Formula, Space group, Functional, Remark, Result, expt.
Rb2KGdI6, C2, r2SCAN+rVV10, -, nearest neighbours (Gd–I) 3.06 Å; nearest neighbours (K–I) 3.45 Å; nearest neighbours (Rb–I) 3.56 Å, -
Sc8CoAl3, P6_3mc, r²SCAN, -, mean Bader basin volume (Sc) 13.7 Å³; mean Bader basin volume (Co) 32.4 Å³; mean Bader basin volume (Al) 35.5 Å³, -
Y2MgRh4P3, P-4m2, r²SCAN, -, mean Bader basin volume (Y) 14.4 Å³; mean Bader basin volume (Mg) 5.4 Å³; mean Bader basin volume (Rh) 19.3 Å³; mean Bader basin volume (P) 17.5 Å³, -
KNaTe, Pnma, r2SCAN+rVV10, -, "electrons per atom (filled shells, K 3p) 6.0; band centre from the valence band top (filled shells, K 3p) -13.66 eV; electrons per atom (filled shells, Te 5s) 1.8; band centre from the valence band top (filled shells, Te 5s) -9.23 eV; electrons per atom (filled shells, Te 5p) 5.3; band centre from the valence band top (filled shells, Te 5p) -0.77 eV", -
La4Ni2Au5, P2/m, r²SCAN, -, calculated band gap with spin-orbit coupling 0.00 eV, -
Ta3SiC2, P6_3/mmc, r²SCAN, -, reflectance (450 nm) 58 %; reflectance (550 nm) 56 %; reflectance (633 nm) 59 %; reflectance (650 nm) 59 %, -
C11H20Cl3NO3, P21, r2SCAN+rVV10, -, volume 9.5 Å³/atom, -
LaMoRuP2, I-4m2, r²SCAN, -, mean Bader charge (La) 1.54 e; mean Bader charge (Mo) 0.49 e; mean Bader charge (Ru) -0.33 e; mean Bader charge (P) -0.85 e, -
Zr3Ti2Sn3, P63/mcm, r²SCAN, -, calculated band gap 0.00 eV, -
CaSn2S4, Ama2, r2SCAN+rVV10, -, field gradient Vzz (Ca) -2.35 ×10²¹ V/m²; field gradient's asymmetry (Ca) 0.23; quadrupole coupling size (Ca) 2.32 MHz; highest NQR line (Ca) 0.494 MHz, -
Mg2ZnAsN, P4/mmm, HSE06, -, calculated least direct gap 0.79 eV; calculated band gap with spin-orbit coupling 0.68 eV, -
AcAlNpO6, P312, r2SCAN+U, -, field gradient Vzz (O) -2.24 ×10²¹ V/m²; field gradient's asymmetry (O) 0.79; quadrupole coupling size (O) 1.38 MHz; highest NQR line (O) 0.379 MHz, -
Zr2Sb, P-62m, r²SCAN, -, width of hyperbolic range 0.00 eV; mean interband ε2 from 800 to 2500 nm 37, -
La3Pd7As4, C2/m, r²SCAN, -, states at the Fermi level per eV per atom of its element (La 5d) 0.20; states at the Fermi level per eV per atom of its element (La 4f) 0.040; states at the Fermi level per eV per atom of its element (Pd 4d) 0.25; states at the Fermi level per eV per atom of its element (As 4s) 0.015; states at the Fermi level per eV per atom of its element (As 4p) 0.33, -
LaNiO3, Imma, HSE06, -, sizes of the largest moments within atomic spheres (Ni) 1.19 μB, -
Sr(BH4)2, Pbcn, r2SCAN shifted to the HSE06 gap, -, onset of direct absorption at 1 per μm 7.46 eV; calculated onset above band gap 0.34 eV; onset of direct absorption at 10 per μm 7.67 eV; direct absorption at 589 nm 0.00 per μm; efficiency of an ideal solar cell 0.5 μm thick by direct absorption 0.0 %, -
SrBeAsF, P4/nmm, r²SCAN, -, distance to the next valence band 0.00 eV, -
SrCu2In3, P6/mmm, r²SCAN, -, permittivity at 633 nm (ε1) -10; permittivity at 633 nm (ε2) 17, -
Gd3BS6, Cmc2_1, r²SCAN, -, net magnetic moment 0.00 μB/atom, -
Ba12Pt2Ag5, C2/m, r²SCAN, -, formation energy -0.33 eV/atom, -
Sr2UO2N2, I4/mmm, r2SCAN shifted to the HSE06 gap, -, calculated onset above band gap 0.33 eV; onset of direct absorption at 10 per μm 2.61 eV; direct absorption at 589 nm 0.00 per μm; efficiency of an ideal solar cell 0.5 μm thick by direct absorption 9.9 %, -
RbAuI2, R-3m, r2SCAN+rVV10, -, mean electron effective mass 0.55 m_e, -
Ba2AgZn3In4, P-4m2, r²SCAN, -, permittivity at 633 nm (ε1) -5.4; permittivity at 633 nm (ε2) 16, -
Y3Rh4In4, Immm, r²SCAN, -, interband ε2 (0.5 eV) 96; interband ε2 (0.75 eV) 64; interband ε2 (1 eV) 45; interband ε2 (1.25 eV) 31; interband ε2 (1.5 eV) 24; interband ε2 (2 eV) 21, -
Ti3PtN, Pm-3m, r²SCAN, "metallic, and in good metals electrons carry most of the heat", bulk over shear modulus 1.92; longitudinal sound speed 6.53 km/s; transverse sound speed 3.62 km/s; mean sound speed 4.03 km/s; Debye temperature 503 K; minimum lattice thermal conductivity 1.3 W/(m K), -
SrAu4, I4/mmm, r²SCAN, -, wavelength (dip in reflectance) 670 nm; reflectance (dip in reflectance) 51 %, -
AgF, P6_3/mmc, r2SCAN shifted to the HSE06 gap, -, refractive index at long wavelengths 1.76; electronic permittivity 3.09; refractive index at 589 nm 1.92; birefringence at long wavelengths 0.046; birefringence at 589 nm 0.058; onset of direct absorption at 1 per μm 2.16 eV, "AgF (Fm-3m): refractive index = 1.8 (at 589 nm); AgF (NaCl type, Fm-3m): electronic permittivity = 3 (infrared reflectivity oscillator fit)"
beta-PaH3, Pm-3n, HSE06, -, calculated band gap 0.00 eV, -
NiPdCl6, P-31c, r2SCAN+U+rVV10 shifted to the HSE06 gap, -, calculated onset above band gap 0.11 eV; onset of direct absorption at 10 per μm 2.73 eV; direct absorption at 589 nm 0.00 per μm; efficiency of an ideal solar cell 0.5 μm thick by direct absorption 11.5 %, -
Zr2VAl, P4/mmm, r²SCAN, -, mean Bader charge (Zr) 0.78 e; mean Bader charge (V) -0.50 e; mean Bader charge (Al) -1.07 e, -
CeBiPuO2, I4mm, r²SCAN, -, resistivity times mean free path along worst axis 81.4 ×10⁻¹⁶ Ω m²; spin polarisation of current -50 %, -
BaSrNi3, P3m1, r2SCAN+rVV10, -, field gradient Vzz (Ba) -12.3 ×10²¹ V/m²; field gradient's asymmetry (Ba) 0.00; quadrupole coupling size (Ba) 70.1 MHz; highest NQR line (Ba) 35.1 MHz; field gradient Vzz (Sr) -4.87 ×10²¹ V/m²; field gradient's asymmetry (Sr) 0.00, -